At the HSE06-D3//r2SCAN+rVV10 level, EtOH adsorbed on bare rutile SnO2(110) (coverage 0.78 per nm², intact) (remark: depends on the slab's thickness) shows an adsorption energy E_ads (negative = exothermic) of -1.96 eV.

According to HSE06 hybrid DFT, a Ti_i center in GaN (most stable configuration on the diffusion path) (remark: the supercell may bias an open shell's anisotropy; not checked against measurements) has a P_min (q = +3, EF at VBM), lowest principal value of the elastic dipole tensor Pij (P > 0 for expansion) of 14.2 eV, an intermediate principal double-force moment of the defect (elastic dipole, positive = expansive), charge +3, Fermi level at the top of the valence band of 23.5 eV and a largest eigenvalue of the defect force-dipole tensor at charge +3, with the Fermi level at the valence band edge (positive when the defect expands the lattice) of 23.5 eV.

At the CCSD(T)//ωB97X-D3(BJ) level, the gas-phase dissociative electron attachment e⁻ + SiMe2I → SiMe2⁻ + I (remark: not checked against measurements) shows a 0 K thermochemical threshold energy of 1.80 eV.

According to r2SCAN meta-GGA, an O vacancy holding one H in amorphous In-Ga-Zn oxide (In:Ga:Zn = 1:1:4) (charge -1, with H bonded to Zn at 1.64 Å, Zn at 1.71 Å, and 2.57 Å from the nearest O) (remark: a learned potential made the glass; this method's wavenumbers just missed their lab check) has a highest H vibrational frequency in the harmonic approximation of 1575 cm-1 and a QB(H) of -0.42 e.

At the DFT (PBEsol) level, the P_Ge–H_i center in Ge (at the measured lattice, charge 0, C3v symmetry, local vibrational mode: the 3rd highest of 4, 2-fold degenerate) (remark: the structure may be metastable in r2SCAN) shows a harmonic vibrational frequency (64-site supercell, single k-point) of 320 cm-1.

According to DFT (PBEsol), a Si adatom on Ti(0001) (remark: the same calculation in r2SCAN+rVV10 missed its lab check on barriers; the search for paths was incomplete; a saddle lies slightly off the traced path; the program warned about an electronic state) has a lowest-barrier direction's hop activation energy of 0.086 eV and an Ea (exchange mechanism, adatom with surface atom) of 0.486 eV.

According to scalar-relativistic r2SCAN, the aluminum–tantalum neutral-atom pair in isolation (lowest-lying state found, taken as positive with the positive pole at Ta) has a dipole moment at a separation of 0.6 Å of 2.65 D, a dipole moment at a separation of 0.7 Å of 3.54 D, a dipole moment at a separation of 0.8 Å of 3.31 D, a dipole moment at a separation of 0.9 Å of 2.28 D, a dipole moment at a separation of 1 Å of 2.15 D and a dipole moment at a separation of 1.1 Å of 1.95 D.

At the rev-vdW-DF2 level, MoO(OH)Cl2 adsorbed on Si-terminated Mo5Si3(110) (remark: a bond is so stretched that an adsorbate may be little more than its pieces; some starts fell apart, so it may be short-lived) shows a net QTAIM charge on the adsorbate of -1.91 e, a ΔΦ (after minus before adsorption) at one adsorbate per 1.01 nm² of 0.36 eV and an upper end of the adsorbate's harmonic vibrational spectrum of 3563 cm-1.

According to ωB97X-D3(BJ), gaseous ReO2Cl⁺ (doublet, cation of: chlorodioxorhenium) has a Hirshfeld partial charge on rhenium of 1.07 e, a Hirshfeld charge on each O atom of -0.11 e, a Hirshfeld partial charge on chlorine of 0.14 e, a spin population (Hirshfeld) of the rhenium atom of 0.90, an integrated spin density on each O atom (Hirshfeld partitioning) of 0.03 and a spin population (Hirshfeld) of the chlorine atom of 0.03.

According to rev-vdW-DF2, C49 ZrSi2 has a heat of formation at 298 K from harmonic phonons of -0.661 eV/atom.

At the harmonic transition-state theory on RPBE//rev-vdW-DF2 level, the reaction Al(CH3CH(CH2)CH3)* → Al* + CH3CH(CH2)CH3* on Al-terminated θ-CuAl2(001) (remark: the saddle has no imaginary mode on a rigid slab) shows a log10 of the forward rate constant in s⁻¹ at 200 °C of 7.1, a log10 of the forward rate constant in s⁻¹ at 300 °C of 7.9, a log10 of the forward rate constant in s⁻¹ at 400 °C of 8.6 and a log10 kb (s⁻¹ per site, unit coverages) at 300 °C of 6.9.

According to r2SCAN meta-GGA, an O atom (bonded to 2 Ga and 1 Zn; 2.65 Å from the defect) at an O vacancy holding one H (charge +1; as H on metal; the missing O was bonded to 1 In, 2 Ga and 1 Zn; nearest metals Zn at 2.0 Å, Ga at 2.2 Å, In at 2.3 Å, Zn at 3.3 Å and Ga at 3.4 Å) in a-InGaZnO4 (remark: not checked against measurements; a learned potential made the glass; includes a lasting rearrangement of the glass; without the cell's charged background, about 0.2 eV higher per unit of positive charge; with the core hole its sign may differ) has an O 1s binding energy shift in the initial-state approximation, relative to the O mean in the pristine film of 0.39 eV and an initial-state chemical shift of the O 1s XPS binding energy from the same atom's defect-free value of -0.08 eV.

At the rev-vdW-DF2 on r2SCAN+rVV10 geometries level, one CO molecule in Si28B24N54C8H10 model of amorphous SiBCN with 8 at.% hydrogen (most stable location in one simulation box, center-to-nearest-atom distance in undisturbed glass: 2.71 Å, shortest contact: C···H 2.39 Å) (remark: not checked against measurements; the glass is a bond-switching model; for the intact gas, which may also react with the glass) shows an E(host + dissolved gas) − E(host) − E(free gas) of -0.26 eV.

At the HSE06 hybrid DFT level, Zn on Si's site in diamond cubic Si (Fd-3m) (neutral, 2 unpaired electrons) (remark: rough, as its electronic state depends on the k-points) shows a minimum zinc–silicon separation r_min of 2.40 Å, a k_stretch(Zn–Si) for the nearest Si of 5.6 eV/Å², a Zn–Si distance (2nd to 4th nearest Si atoms) of 2.42 Å and a bond-stretching force constant between zinc and each of its 2nd to 4th closest silicon atoms of 3.8 eV/Å².

According to PBEsol on r2SCAN+rVV10 geometries, a free-standing (10-10) film of 6 cation layers cut from wurtzite (P63mc) AlN (2×1 cell, with 3 H2O taken up on each face per 31 Å² cell) (remark: the same calculation in r2SCAN+rVV10 missed its lab check) has a γ_surf (mean of both faces, relative to the crystal and free H2O at 0 K) of -1.57 J/m2 and a ΔE_ads per H2O vs. the bare slab (exothermic if negative) of -2.515 eV.

According to r2SCAN+rVV10, the reaction MoCl3* → MoCl2* + Cl* (further dissociation; following MoCl5 → MoCl4* + Cl* and then MoCl4* → MoCl3* + Cl*; the grafted Mo is bonded to five Co of the surface) on bare Co(0001) (0.84 nm² cell) (remark: not checked against measurements; the reference surface isn't in its lowest form) has an activation energy from the start of the reaction path of 0.14 eV and a barrier for the reverse reaction of 0.06 eV.

At the rev-vdW-DF2 level, SiF4 adsorbed at the (011) face of PtSi with Si termination (axis convention b < a < c) (remark: this method missed its lab check on binding energies) shows a ΔG of adsorption at 200 °C and a pressure of 10 Pa, harmonic adsorbate model of 0.86 eV, a ΔG of adsorption at 300 °C and a pressure of 10 Pa, harmonic adsorbate model of 1.07 eV and a ΔG of adsorption at 400 °C and a pressure of 10 Pa, harmonic adsorbate model of 1.27 eV.

According to LAK on r2SCAN geometries, an In atom (neighbours O at 2.13, 2.15, 2.17, 2.18, 2.19 and 2.22 Å; nearest metal Zn at 2.86 Å; 4.42 Å from the defect) at interstitial H (charge 0; as H on metal; nearest metals Zn at 1.8 Å, In at 2.0 Å, Zn at 2.8 Å, Zn at 2.9 Å and Zn at 3.0 Å) in non-crystalline In-Zn oxide of metal composition In:Zn = 1:5 (remark: a learned potential made the glass; the structure isn't a minimum in HSE06; the isotropic part lacks core polarization; this form is never the stable one in HSE06) has an isotropic hyperfine constant A_iso of ¹¹⁵In of -24.4 MHz, a principal ¹¹⁵In hyperfine coupling constant of least magnitude of -21.8 MHz, an intermediate-magnitude principal value of the ¹¹⁵In hyperfine tensor of -25.5 MHz and a largest-magnitude principal value of the ¹¹⁵In hyperfine tensor of -25.8 MHz.

At the B2GP-PLYP-D3(BJ)//ωB97X-D3(BJ) level, the gas-phase dissociative electron attachment e⁻ + GeCl3(StBu) → GeCl2(StBu) + Cl⁻ (remark: not checked against measurements) shows a 0 K thermochemical threshold energy of 0.24 eV.

At the r2SCAN meta-GGA level, a Ga atom (bonded to 4 O and 1 H; to 4 O without the defect; 1.75 Å from the defect) at an O vacancy holding one H (charge -1; as H on metal; the missing O was bonded to 1 In, 2 Ga and 1 Zn; nearest metals Ga at 1.8 Å, In at 2.0 Å, In at 2.2 Å, Zn at 2.5 Å and In at 3.2 Å) in amorphous In-Ga-Zn-O (In:Ga:Zn = 1:2:1) (remark: such values missed their lab check; a learned potential made the glass; the structure isn't a minimum in HSE06; metals trap two of the electrons, and in HSE06 such forms are almost never as stable as charge +1) shows a quadrupole interaction constant C_Q of the ⁷¹Ga nucleus of 11.6 MHz and an asymmetry parameter of the nuclear quadrupole interaction of 0.57.

According to r2SCAN+rVV10//rev-vdW-DF2, the ε-TaN(10-11) surface reaction TaNF4(ad) + H(ad) → TaNF3(ad) + HF(ad) (N termination) (remark: the same calculation in rev-vdW-DF2 missed its lab check; a lower path, on which other bonds change too, may exist; a much lower path may exist; a reactant or product has no intact minimum) has an E_act vs. separately adsorbed reactants of 2.64 eV.

At the rev-vdW-DF2 level, the reaction CHNH2* → NH2* + CH* on Al/Ir-terminated IrAl(110) (remark: not checked against measurements) shows a ΔrE for separately adsorbed species of 0.26 eV.

At the RPBE//rev-vdW-DF2 level, the reaction Ti(N(CH3)2)2Cl* + Al(CH3)2Cl2* → Ti(N(CH3)2)2(CH3)Cl* + Al(CH3)Cl2* on Al-terminated Al3Ti(110) (remark: this method puts whole depositions too far uphill) shows a ΔrE for separately adsorbed species of 0.32 eV.

At the optB88-vdW//PBE0-D3(BJ) level, the gas-phase reaction Ru(CH2CHCHCH2)(CO)3 → Ru(CH2CHCHCH2)(CO)2 + CO (remark: the same calculation in ωB97M-V missed its lab check) shows a reaction enthalpy ΔrH at T = 298 K of 172.2 kJ/mol.

According to RPBE on rescaled rev-vdW-DF2 geometries, outward diffusion of N at the Al/Sc-terminated Al3Sc(111) surface (the most weakly bound atom of an adsorbed layer of 4.6 N atoms/nm² (4 per cell), with the others left on the surface, from its most stable site 2.15 to 4.3 Å deep to that up to 2.15 Å deep) (remark: not checked against measurements) has a ZPE-uncorrected overall barrier of 0.96 eV.

At the r2SCAN molecular dynamics level, one impact of a neutral 14.3 eV Xe atom on clean Pt(111) (incidence angle 45° from the surface normal, impact parameters 0.88 and 1.29 Å to two top-layer Pt atoms, slab at 0 K, depth measured from the topmost host atom, positive inward) (remark: one trajectory, not a mean) shows a potential energy change ΔV at 88.2 fs along the trajectory of 6.90 eV, a potential energy change ΔV at 96.3 fs along the trajectory of 4.45 eV, a potential energy change ΔV at 142.2 fs along the trajectory of 3.72 eV, a potential energy change ΔV at 185.2 fs along the trajectory of 4.57 eV, a potential energy change ΔV at 206.6 fs along the trajectory of 4.75 eV and a potential energy change ΔV at 249.8 fs along the trajectory of 4.49 eV.

At the RPBE//r2SCAN+rVV10 level, the ligand transfer O* + Hhfac → O-H* + hfac*, which hands hfac to a top Hf atom (originally bonded to 5 O) on pristine amorphous HfO2 surface (lateral cell area of 1.19 nm²) (remark: not checked against measurements; one patch of a glass that a learned potential made) shows an adsorption energy of the unreacted molecule (negative = exothermic) of -0.08 eV and a ΔE from the separated reactants to the product of -1.22 eV.

At the HSE06 on r2SCAN geometries level, a Zn atom (bonded to 4 O; 3.63 Å from the defect) at an O vacancy holding two H (charge +2; as one H on metal and a hydroxyl; the missing O was bonded to 2 In and 1 Ga; nearest metals In at 2.1 Å, In at 2.4 Å, Ga at 2.4 Å, Ga at 3.2 Å and Zn at 3.5 Å) in amorphous In-Ga-Zn oxide (In:Ga:Zn = 3:1:2) (remark: such values missed their lab check; a learned potential made the glass) shows a ⁶⁷Zn quadrupole coupling constant (C_Q) of 25.0 MHz.

At the r2SCAN meta-GGA level, interstitial B in zinc-blende GaAs (F-43m) shows a Bader charge on B for defect charge state q = +1 of 0.01 e, a Bader charge on B for defect charge state q = 0 of -0.33 e and a Bader charge on B for defect charge state q = -1 of -0.29 e.

At the ωB97X-D3(BJ) level, the gas-phase insertion B(CH3)3 + SiH2 → CH3B(CH3)SiH2CH3 shows a Hirshfeld charge at the B center of the product of 0.11 e and a Hirshfeld charge at the Si center of the product of 0.23 e.

At the r2SCAN+rVV10 level, cerium-doped HfO2, orthorhombic, space group Pbcn (No. 60), 6.25% cation-site doping (Hf30Ce2O64 SQS supercell, one configuration, matched to the polar phase's (111) plane at +3% biaxial strain, own lowest-energy orientation) (remark: not checked against measurements) shows a theoretical Eg (counting any defect levels) of 2.48 eV.

At the rev-vdW-DF2//r2SCAN+rVV10 level, the reaction Sn (adatom) + In (top layer) → Sn (top layer) + In (adatom) (an adatom's exchange into the top layer) on bare InAs(110) surface (1.57 nm² slab cell) (remark: not checked against measurements) shows an energy change of the reaction of -0.54 eV.